compound; space group; system; expt.; method; remark; result
Mo2S3Se; #12; (100)-plane biaxial strain: +0.8%; -; DFT-LDA; doubtful; electron effective mass 0.60 electron masses
Mg3Cd2Zn3Te8; #35; -; -; PET-OMat-S (machine-learned potential); -; bulk modulus 37 GPa
Ga2TiO5; #15; uniaxial strain ε = +1.6% along [010]; -; revTPSS; -; theoretical band gap 2.36 eV
PbSnO2; P4mm; -; -; DFT-LDA; -; volume 17.5 Å³ per atom
wurtzite MgO; #186; -; MgO (periclase, Fm-3m): bulk modulus = 163 GPa; GGA-PBEsol; -; bulk modulus 114 GPa
NbRh; #51; [010]–[100] shear strain: +3%; -; SCAN; -; "density of states within about 0.2 eV of the Fermi level 0.890 states/eV per atom; mean Fermi velocity 4.259 10⁵ m/s"
B2S2Te; #109; under an applied pressure of 3 GPa; -; GGA-PBE; -; "lowest optical phonon at the zone centre (negative if imaginary) 95.79 cm⁻¹; mean electronic relative permittivity 8.701; long-wavelength refractive index (mean over directions) 2.950"
PbGe4S5; #139; -; -; GGA-PBEsol; -; "lattice constant a 3.885 Å; lattice constant c 27.51 Å; density 5.262 g/cm³; mean distance to the nearest neighbour 2.559 Å"
GaAl2As3; #119; (001)-plane biaxial strain: +2%; -; r2SCAN meta-GGA; -; theoretical smallest direct gap 1.284 eV
MgSn7O8; #160; -; -; GGA-PBE; doubtful: the gap is so narrow that the bands may be inverted; hole mass (harmonic mean over directions) 4.264 m_e
ZrN; #194; -; "ZrN (NaCl type, Fm-3m): shear modulus = 159 GPa; ZrN (fcc, Fm-3m): Young's modulus = 510 GPa"; GGA-PBE; -; "shear modulus (Hill average) 147.8 GPa; Young's modulus (Hill average) 369.5 GPa; elastic constant C11 475.5 GPa; elastic constant C12 138.3 GPa; elastic constant C13 118.1 GPa; elastic constant C33 513.4 GPa"
MgSnO3; #12; in the CdSnO3 lattice; -; GGA-PBE; -; "mean distance to the nearest neighbour 2.083 Å; mean distance from the Mg site to its 4 nearest neighbours 2.066 Å"
famatinite-type Cu3AsSe4; -; under an applied pressure of 6 GPa; Cu3AsSe4 (I-42m) at ambient pressure: a = 5.57, c = 10.957 Å (298 K), density = 5.61 g/cm³; DFT-LDA; -; "lattice constant a 5.371 Å; lattice constant c 10.61 Å; density 6.309 g/cm³; mean distance to the nearest neighbour 2.301 Å; shortest distance from As to its first shell of neighbours 2.399 Å; longest distance from As to its first shell of neighbours 2.399 Å"
Pd2Au3Cu2Si3; P2/m; -; -; GGA-PBEsol; -; "shortest distance from Cu to its first shell of neighbours 2.369 Å; longest distance from Cu to its first shell of neighbours 2.836 Å"
Ge2N2O; #36; uniaxial strain ε = -0.5% along [001]; -; GGA-PBEsol; -; "hole mass (harmonic mean over directions) 1.549 m_e; energy relative to the unstrained cell 0.323 meV/atom; uniaxial stress, positive in tension -1.073 GPa"
PdNiSi2; #99; under an applied pressure of 1.5 GPa; -; GGA-PBEsol; -; change in volume -0.819 %
VCoSi; #216; (001) biaxial strain, ε∥ = -3%, ε⊥ = 0; -; SevenNet-l3i5 (machine-learned potential); -; "energy relative to the unstrained cell 39.20 meV/atom; mean in-plane stress, positive in tension -16.78 GPa"
LuVHg; #42; -; -; MACE-MPA-0 (machine-learned potential); -; volume 21.0 Å³ per atom
RuIr3O8; #148; (0001)-plane biaxial strain: -1.6%; -; MACE-MPA-0 (machine-learned potential); -; "energy relative to the unstrained cell 7.701 meV/atom; mean in-plane stress, positive in tension -7.811 GPa"
SiC; #44; (001)-plane biaxial strain: -4.5%; -; Tersoff (force field); doubtful: it relaxed to a cell whose proportions differ from the given one's by over 8%; "energy relative to the unstrained cell 246.1 meV/atom; mean in-plane stress, positive in tension -84.82 GPa"
SnBi; #119; (100)-plane biaxial strain: +3.6%; -; WC; -; "density of states within about 0.2 eV of the Fermi level 0.520 states/eV per atom; mean Fermi velocity 12.01 10⁵ m/s"
SrInTiO4; #107; under an applied pressure of 5 GPa; -; GGA-PBEsol; -; density of states within about 0.2 eV of the Fermi level 0.273 states/eV per atom
BaSrTi2O6; #8; [100]–[010] shear strain: +3%; -; r2SCAN meta-GGA; -; "mean distance to the nearest neighbour 2.067 Å; shortest distance from O to its first shell of neighbours 1.865 Å; longest distance from O to its first shell of neighbours 2.164 Å"
HfZrSn2Se8; -; 2D form, uniaxial ΔL/L0 = +2.4% along the in-plane direction orthogonal to a shortest lattice vector; -; MACE-MPA-0 (machine-learned potential); without LO-TO splitting; highest zone-center phonon 198 cm⁻¹